Computed values

## unpassivated silicon (100) in the p(2×2) tilted-dimer structure, surface Si atom (bonded to 3 Si, and to Ta of the adsorbate; 0.3 Å below the adsorbate-free surface's top heavy atom) beside intact adsorbed TaF5, surface concentration Γ = 0.85 nm⁻²
r²SCAN ΔSCF on r²SCAN+rVV10 geometries results
remark: its lab check passed, but had no case like this; partly dissociated, with a bond stretched by over 18%
Si 2p3/2 BE (vs. E_vac of the adsorbate-free surface, one-point calibration to experiment): 103.99 eV
Si 2p3/2 BE shift from the substrate signal: -0.26 eV
Si 2p3/2 core-level shift excluding final-state screening, relative to the same line of the substrate: -0.32 eV
ΔBE_final(Si 2p3/2) vs. substrate peak: 0.06 eV

## dehydrated a-SiO2 (strained, exposed Si sites, 1.4 free OH nm⁻²), surface Si atom (bonded to 3 O, and to F of the adsorbate; 1.5 Å below the adsorbate-free surface's top heavy atom) beside reacted F2 (split into 2 × F (on Si)), surface concentration Γ = 0.69 nm⁻²
r²SCAN ΔSCF on r²SCAN+rVV10 geometries results
remark: its lab check passed, but had no case like this; one small patch, and a learned potential made the glass; the surface is metastable, as it has a lower form; other products may be lower
Si 2p3/2 BE (vs. E_vac of the adsorbate-free surface, one-point calibration to experiment): 109.55 eV
Si 2p3/2 BE shift from the substrate signal: 0.74 eV
Si 2p3/2 core-level shift excluding final-state screening, relative to the same line of the substrate: 0.45 eV
ΔBE_final(Si 2p3/2) vs. substrate peak: 0.29 eV